First-principles data

WC gives tetrataenite (NiFe) a density of states within about 0.2 eV of the Fermi level of 0.635 states/eV per atom, a mean Fermi velocity of 4.575 10⁵ m/s, a spin polarisation near the Fermi level of -26.77 % and a largest spin moment on one atom of 2.549 μB. As measured, Fe0.5Ni0.5 (alloy, Fm-3m) has an ordered moment of 2.6 μB (for Fe, neutron diffraction and magnetometry).
r²SCAN gives PbSiGe2 [P3m1, no. 156] (-0.75% uniaxial strain along [0001]) a density of states within about 0.2 eV of the Fermi level of 0.094 states/eV per atom, an energy relative to the unstrained cell of 0.530 meV/atom and a uniaxial stress, positive in tension of -0.870 GPa.
PBEsol gives BaPd2CSe [P4mm] a density of states within about 0.2 eV of the Fermi level of 0.363 states/eV per atom.
rev-vdW-DF2 gives FeCo3 [P4/mmm, no. 123] (+1% biaxial strain in the (001) plane) a density of states within about 0.2 eV of the Fermi level of 1.115 states/eV per atom, a mean Fermi velocity of 3.145 10⁵ m/s, a spin polarisation near the Fermi level of -57.87 % and a largest spin moment on one atom of 2.405 μB.
PBE+D3(BJ) gives VSnSe4 [P2/m, no. 10] a density of states within about 0.2 eV of the Fermi level of 0.559 states/eV per atom, a spin polarisation near the Fermi level of 45.74 % and a largest spin moment on one atom of 0.888 μB.
LAK gives Hf3W3Ga2 [R32, no. 155] (+1.5% biaxial strain in the (0001) plane, other dimensions held) a density of states within about 0.2 eV of the Fermi level of 0.848 states/eV per atom.
rev-vdW-DF2 predicts that MoNbS4 [P-6m2, no. 187] (+2.4% biaxial strain in the (0001) plane) has a density of states within about 0.2 eV of the Fermi level of 0.478 states/eV per atom, an energy relative to the unstrained cell of 16.64 meV/atom and a mean in-plane stress, positive in tension of 5.590 GPa.
PBEsol gives MgMnO2 [P4/mmm, no. 123] (remark: not the ground state) a density of states within about 0.2 eV of the Fermi level of 0.280 states/eV per atom, a mean Fermi velocity of 3.290 10⁵ m/s, a spin polarisation near the Fermi level of -42.38 % and a largest spin moment on one atom of 2.903 μB.
WC gives CoNiTe2 [P-3m1, no. 164] (+1% uniaxial strain along [0001]) a density of states within about 0.2 eV of the Fermi level of 0.800 states/eV per atom and a mean Fermi velocity of 3.301 10⁵ m/s.
PBE predicts that AuCuSn2 [Imm2, no. 44] (-1.5% uniaxial strain along [010]) has a density of states within about 0.2 eV of the Fermi level of 0.306 states/eV per atom.
SCAN predicts that B1 ScS (+2% biaxial strain in the (001) plane, other dimensions held) has a density of states within about 0.2 eV of the Fermi level of 0.544 states/eV per atom, a mean Fermi velocity of 7.109 10⁵ m/s, an energy relative to the unstrained cell of 8.090 meV/atom and a mean in-plane stress, positive in tension of 5.029 GPa.
WC predicts that PbSnSbBi [R3m, no. 160] has a density of states within about 0.2 eV of the Fermi level of 0.532 states/eV per atom and a mean Fermi velocity of 6.522 10⁵ m/s.
PBE predicts that NiTi2 [Fm-3m] has a density of states within about 0.2 eV of the Fermi level of 1.864 states/eV per atom.
rSCAN predicts that TaNbCo4 [F-43m] (no spin) has a density of states within about 0.2 eV of the Fermi level of 1.428 states/eV per atom.
LAK gives Si4Ge3 [C2/m, no. 12] a density of states within about 0.2 eV of the Fermi level of 0.282 states/eV per atom.
rSCAN gives Hf2ZrCN2 [I4/mmm, no. 139] (-2.4% biaxial strain in the (001) plane) a density of states within about 0.2 eV of the Fermi level of 0.217 states/eV per atom.
PBEsol predicts that a sheet of VSn2S6 (-1% biaxial strain in its plane) (remark: doubtful) has a density of states within about 0.2 eV of the Fermi level of 0.431 states/eV per atom, an energy relative to the unstrained cell of 2.203 meV/atom and a mean in-plane stress, positive in tension of -0.930 N/m.
PBEsol predicts that TaZrCN [P3m1, no. 156] has a density of states within about 0.2 eV of the Fermi level of 0.710 states/eV per atom, a mean Fermi velocity of 2.931 10⁵ m/s, a shear modulus (Hill average) of 134.7 GPa, a Young's modulus (Hill average) of 346.0 GPa, an elastic constant C11 of 484.6 GPa and an elastic constant C12 of 168.5 GPa.
PBEsol gives MgZn5P [P4/mmm] (on the lattice of MgPd5P) a density of states within about 0.2 eV of the Fermi level of 0.300 states/eV per atom.
PBE predicts that body-centered cubic Pd has a density of states within about 0.2 eV of the Fermi level of 1.249 states/eV per atom and a mean Fermi velocity of 4.876 10⁵ m/s.
PBE predicts that HfIr3 [Pm-3m] (remark: doubtful) has a density of states within about 0.2 eV of the Fermi level of 0.721 states/eV per atom.
r²SCAN predicts that CuInSn2O6 [Pmm2] has a density of states within about 0.2 eV of the Fermi level of 0.188 states/eV per atom, a spin polarisation near the Fermi level of -81.19 % and a largest spin moment on one atom of 0.179 μB.
r²SCAN gives Ga2NP [P-3m1, no. 164] (at 4.5 GPa) a density of states within about 0.2 eV of the Fermi level of 0.257 states/eV per atom.
r2SCAN+SOC gives tetragonal WSi2 [I4/mmm, no. 139] (-3.6% uniaxial strain along [001]) a density of states within about 0.2 eV of the Fermi level of 0.070 states/eV per atom.
PBEsol predicts that Cu [I4/mmm, no. 139] has a density of states within about 0.2 eV of the Fermi level of 0.310 states/eV per atom and a mean Fermi velocity of 10.81 10⁵ m/s.
PBEsol predicts that Sn2CGe [P3m1, no. 156] has a density of states within about 0.2 eV of the Fermi level of 0.204 states/eV per atom.
WC gives CuBiO2 [R-3m, no. 166] (on the lattice of NaBiO2) (remark: doubtful) a density of states within about 0.2 eV of the Fermi level of 0.159 states/eV per atom.
WC predicts that AuBi3 [P4/mmm, no. 123] has a density of states within about 0.2 eV of the Fermi level of 0.468 states/eV per atom and a mean Fermi velocity of 11.04 10⁵ m/s.
r²SCAN gives Ni4N [Pm-3m] (-1% biaxial strain in the (110) plane) a density of states within about 0.2 eV of the Fermi level of 1.264 states/eV per atom, a spin polarisation near the Fermi level of -64.14 % and a largest spin moment on one atom of 0.760 μB.
PBE predicts that Ru2Ni2SiGe3 [Pm, no. 6] (on the lattice of Co2Ni2SiGe3) has a density of states within about 0.2 eV of the Fermi level of 0.321 states/eV per atom.
r²SCAN predicts that Pb2GeSn [P-6m2, no. 187] has a density of states within about 0.2 eV of the Fermi level of 0.390 states/eV per atom.
PBEsol predicts that Pb2GeSi5 [Cm, no. 8] (-3% uniaxial strain along [010], other dimensions held) has a density of states within about 0.2 eV of the Fermi level of 0.086 states/eV per atom, an energy relative to the unstrained cell of 7.617 meV/atom and a uniaxial stress, positive in tension of -3.328 GPa.